Computed values

According to DFT (PBEsol), Y at the Σ11 (332)[1-10] symmetric tilt grain boundary in bcc Mo (one solute atom per 0.93 nm²) (remark: only its sign in r2SCAN was checked against measurements) has a change in ideal work of separation per segregant atom, Rice-Wang thermodynamic model, segregant remaining at its as-fractured site (negative if embrittling) of -1.08 eV.
According to RPBE, silicon at the Σ5 (001) twist grain boundary in body-centered cubic tungsten (one segregated atom for every 1.00 nm² of boundary) (remark: only its sign in r2SCAN was checked against measurements) has a Rice-Wang ΔW_sep per solute, most favorable free-surface site on either side of the fracture (< 0 embrittling) of -1.25 eV.